We ran HSE06 on orthorhombic BaSrSiO₄ in Pnma and found that its E_form is -3.08 eV atom⁻¹.
When monoclinic La₂SnO in C2/c is calculated with HSEsol, the E_form is -1.93 eV atom⁻¹.
We ran r2SCAN+rVV10 on trigonal CuGeAsTe in P-3m1 and found that its E_form is 0.03 eV atom⁻¹.
We ran r2SCAN on orthorhombic Ta₈AsS in Pmma (non-spin-polarized) and found that its E_form is -0.34 eV atom⁻¹.
We ran r2SCAN on tetragonal MgHgS₂ in I-42d and found that its E_form is -0.92 eV atom⁻¹.
When cubic Ta₃Re in Fm-3m is calculated with PBEsol, the E_form is -0.22 eV atom⁻¹.
When Mg7Zn8AlOF31 in Cmm2 is calculated with r2SCAN+rVV10, the E_form is -3.20 eV atom⁻¹.
When Ba24AuIn16P31 in P1 is calculated with HSEsol, the E_form is -0.93 eV atom⁻¹.